Computed values

Calculations on Ir1 Re3 Si4 (R3) with r²SCAN yield a compression modulus of 246 GPa.
With r²SCAN+U, we obtain for Cu2Ta4O11 (P21/c) a volume of 12 Å^3/atom.
With r²SCAN+rVV10, we obtain for Pd1 Sn1 Te1 (P213) a net magnetization of 0.0 Bohr magnetons per atom.
Calculations on the (221) facet of L12 TiNi3 (spin-restricted) with r²SCAN yield a work function of 4.4 eV.